Simulation summary

According to DD-RSH-CAM, arsenic on the sulfur site in Ga₄ZnAs₄S (R3m) has a transition level above valence band (0/-1) of 0.04 eV and a transition level below conduction band (0/-1) of 1.58 eV. According to DD-RSH-CAM, a calcium-for-sodium substitution in NaPO₃ (P1̄) (site 2i at 0.42 0.74 0.7) has a transition level above valence band (+1/-1) of 7.29 eV and a transition level below conduction band (+1/-1) of 3.14 eV. At the r2SCAN with HSE06 band edges level, Pr on Li's site in LiScO2 (I41/amd) (remark: 4f levels left out) shows a transition level above valence band (+2/+1) of 4.49 eV, a transition level below conduction band (+2/+1) of 1.26 eV, a transition level above valence band (+1/0) of 4.86 eV, a transition level below conduction band (+1/0) of 0.90 eV, a transition level above valence band (0/-1) of 5.18 eV and a transition level below conduction band (0/-1) of 0.58 eV. At the HSE level, interstitial H in scheelite-type SrMoO4 (I41/a) shows a transition level above valence band (+1/0) of 3.83 eV, a transition level below conduction band (+1/0) of 1.41 eV, a transition level above valence band (0/-1) of 4.92 eV and a transition level below conduction band (0/-1) of 0.33 eV. According to HSE, As on N's site next to Cd on Ga's site in wurtzite GaN (P63mc) (remark: As_N–Cd_Ga(+3) can rearrange into a lower defect; As_N–Cd_Ga can rearrange into a lower defect) has a transition level above valence band (+3/+1) of 0.41 eV and a transition level below conduction band (+3/+1) of 2.78 eV. At the r²SCAN level, a complex of a vacant oxygen site and a zirconium-for-hafnium substitution in m-HfO₂ shows a transition level above valence band (+2/+1) of 2.78 eV, a transition level above valence band (+1/0) of 3.30 eV, a transition level above valence band (0/-1) of 4.31 eV and a transition level above valence band (-1/-2) of 4.73 eV. According to HSE, a native oxygen interstitial in SnCa₂O₄ (Imma) (remark: further charges may be stable) has a transition level above valence band (0/-2) of 2.89 eV and a transition level below conduction band (0/-2) of 0.85 eV. According to DD-RSH-CAM, a vacant carbon site in Al₄C₂SeS (I4̄) (site 2a at 0 0 0) (remark: further charges may be stable) has a transition level above valence band (+2/+1) of 1.38 eV, a transition level below conduction band (+2/+1) of 1.23 eV, a transition level above valence band (+1/0) of 1.66 eV and a transition level below conduction band (+1/0) of 0.95 eV. According to r2SCAN with HSE06 band edges, As on Al's site in luzonite Ga3AlAs4 (P-43m) has a transition level above valence band (+2/+1) of 0.51 eV, a transition level below conduction band (+2/+1) of 1.15 eV, a transition level above valence band (+1/0) of 0.97 eV and a transition level below conduction band (+1/0) of 0.69 eV. At the r2SCAN with HSE06 band edges level, a vacant calcium site in ZnCaSrP₂ (Cmc2₁) shows a transition level above valence band (0/-1) of 0.02 eV, a transition level below conduction band (0/-1) of 0.98 eV, a transition level above valence band (-1/-2) of 0.09 eV and a transition level below conduction band (-1/-2) of 0.92 eV. At the r2SCAN with HSE06 band edges level, Ac vacancy in AcSF (P4/nmm) (remark: further charges may be stable) shows a transition level above valence band (+1/-1) of 1.31 eV, a transition level below conduction band (+1/-1) of 1.60 eV, a transition level above valence band (-1/-2) of 1.39 eV, a transition level below conduction band (-1/-2) of 1.53 eV, a transition level above valence band (-2/-3) of 1.43 eV and a transition level below conduction band (-2/-3) of 1.49 eV. At the HSE level, As on Te's site in IrSbTe (P213) shows a transition level above valence band (0/-1) of 0.00 eV and a transition level below conduction band (0/-1) of 1.26 eV. According to HSE, Cl on O's site in HfAs2O7 (P21/c) (site 4e at 0.4 0.22 0.91) has a transition level above valence band (+1/-1) of 3.37 eV and a transition level below conduction band (+1/-1) of 2.87 eV. At the PBE0 level, a complex of a fluorine-for-oxygen substitution and a carbon-for-silicon substitution in alpha-quartz SiO₂ shows a transition level above valence band (+1/0) of 5.48 eV and a transition level above valence band (0/-1) of 6.85 eV. According to r2SCAN with HSE06 band edges, a native yttrium interstitial in Y₂S₃ (Pnma) (remark: further charges may be stable) has a transition level above valence band (+3/+2) of 1.25 eV, a transition level below conduction band (+3/+2) of 0.20 eV, a transition level above valence band (+2/+1) of 1.37 eV, a transition level below conduction band (+2/+1) of 0.09 eV, a transition level above valence band (+1/0) of 1.43 eV and a transition level below conduction band (+1/0) of 0.02 eV. At the DD-RSH-CAM level, Li on In's site in Li4InAsO6 (C2) shows a transition level above valence band (0/-1) of 2.31 eV, a transition level below conduction band (0/-1) of 4.42 eV, a transition level above valence band (-1/-2) of 2.66 eV and a transition level below conduction band (-1/-2) of 4.07 eV.